Computed values

Ta₄GeS₇ (space group No. 160), dopants on mutually distant sites by SevenNet-l3i5 (machine-learned potential) (remark: doubtful: it includes the strain energy of another functional's geometry) -> energy change ΔE on forming the pair from isolated defects -0.119 eV
CuAg3Si2S2Se4 (space group P1) by DFT (PBEsol) -> mixing energy relative to Cu₂SiSSe₂ and Ag₂SiSSe₂ in the Cmc21 structure 6.233 meV atom⁻¹, harmonic mean of the directional hole effective masses 0.773 m0
LiNbO3-type LiTaO₃ by DFT (PBEsol) -> calculated maximum bandgap in the neighbourhood of the Fermi energy 3.795 eV, calculated HOMO-LUMO gap 3.795 eV; vs experimental value: band gap 4.7 eV
HfVW₂O₁₀ (space group No. 8) by PET-OMat-S (machine-learned potential) -> Debye temperature derived from elastic moduli 439.7 K
CsRbHgSn (space group No. 38), neutral Hg vacancy (V(Hg)), pure-element reservoirs, 32-atom supercell by DFT (PBEsol) -> ΔEf 1.19 eV
BaAg₂Bi₂ (space group No. 129), (100) facet, film 7.4 angstroms in thickness by DFT (PBEsol) -> electron work function 3.96 eV
ordered Al₀.₇₅Ga₀.₂₅Te₀.₅Se₀.₅ (space group No. 8) by PET-MAD-S 1.6+D3(BJ) (machine-learned potential) -> volume 27.8 Å³/atom
VPdNi₄ (space group No. 216), substitutional Au impurity at the Pd site (Au(Pd)), site fraction 1/4 by r2SCAN meta-GGA -> substitution energy 0.26 eV
Rh₃Pt (space group No. 139), neutral Rh vacancy (V(Rh)) (site 2 of 2), 32-atom supercell, Pt-rich conditions by DFT (PBEsol) -> ΔEf 1.65 eV
NiC₂N₂S₂ (space group No. 12), neutral N vacancy (V(N)), supercell of 42 atoms by vdW-DF -> net spin magnetization integrated over the cell 11 μB, largest local magnetic moment (spin contribution) 1.329 μB
ordered CrSeCl₀.₅I₀.₅ (space group No. 25), freestanding sheet, 2L by HSE06 hybrid DFT -> net spin moment 1.00 Bohr magnetons per atom
ordered Cd₀.₅Hg₀.₅Se₀.₅Te₀.₅ (space group No. 3), substitutional Tl impurity at the Cd site (Tl(Cd)) (next to 1 Se and 3 Te), site fraction 1/6 by r2SCAN meta-GGA -> calculated HOMO-LUMO gap 0.000 eV
UNi₂P₂ (space group No. 139), neutral P-on-Ni antisite defect (P(Ni)), supercell of 25 atoms by DFT (PBEsol) -> average outward relaxation of the first-neighbor shell around the defect 0.222 Å, maximum host-atom displacement 0.231 Å
ordered AlP₀.₅Sb₀.₅ (space group No. 122), (110) facet, film 10.3 angstroms in thickness by DFT-LDA -> calculated energy gap 0.72 eV
Y3Cu9Al2 (space group C2/m), neutral Al-on-Cu antisite (10-fold site), 28-atom cell, from the pure elements by DFT (PBEsol) -> ΔEf -0.44 eV
Ti3Pt (space group Pm-3n), V substituting for Pt, 1 in 8 by r2SCAN meta-GGA -> substitution energy 3.46 eV
BaIrP (space group P213), neutral Ba vacancy, 48-atom cell, from the pure elements by DFT (PBEsol) -> ΔEf 3.58 eV
Ta₂Nb₅ (space group No. 12), neutral Ta vacancy (V(Ta)), supercell of 28 atoms by r2SCAN meta-GGA -> mean density of states in a window of roughly ±0.4 eV centred on EF 1.281 states/eV per atom
Zr₂Si (space group No. 189), (101̄0) facet, film 19.0 angstroms in thickness by HSE06 hybrid DFT (remark: doubtful: it includes the strain energy of another functional's geometry) -> surface energy γ 2.12 J/m2
BaCu₂P₄ (space group No. 70), (010) facet, film 7.5 angstroms in thickness by DFT (PBEsol) -> surface energy γ 0.83 J/m2
IrNiCuAl, (110) slab, t ≈ 8 Å, outermost Al atoms replaced with Pt by HSE06 hybrid DFT -> mean density of states in a window of roughly ±0.2 eV centred on EF 0.521 states/eV per atom
ordered Cd₀.₈Zn₀.₂S₀.₈Se₀.₂ (space group No. 44), (010) facet, film 8.1 angstroms in thickness by r2SCAN meta-GGA -> E_vac − E_CBM 4.10 eV
La₂CuSn₆ (space group No. 38), (010) facet, film 4.5 angstroms in thickness by DFT (PBEsol) -> surface energy γ 0.85 J/m2
Y₂Co₂Ga (space group No. 127) by r2SCAN+rVV10 -> mean density of states in a window of roughly ±0.4 eV centred on EF 0.789 states/eV per atom, spin polarization around the Fermi energy -34.02 %, largest local magnetic moment (spin contribution) 1.389 μB